Computed values

tetragonal La2BiO2 (I4/mmm) was studied in DFT (PBEsol), where its V/N equals 22.9 Å3/atom.
Within r2SCAN+rVV10, rhombohedral In3Se (R-3m) is found to have an enthalpy of formation of -0.28 eV/atom.
2H-YCuO2 (P6_3/mmc) was studied in r2SCAN+rVV10, where its net spin moment equals 0.00 μB per atom.
orthorhombic CaRhIn4 (Pmma) was studied in isotropic Eliashberg theory in r2SCAN, where its isotropic Eliashberg T_c equals 0.0 K.